1. H at an interstitial site near the interface between (001)-oriented silicon and its SiO<sub>2</sub> overlayer in model 2, depth 1.1 Å in Si (interface 1), bonded to 2 Si in charge state +1 and to 1 Si in charge state -1: TASK (remark: one site in one model; includes a wider rearrangement of the stack; its depth differs with its charge; the same calculation in HSE06 missed its lab check) effective electron correlation energy, U_eff, of the defect in charge state 0 -0.02 eV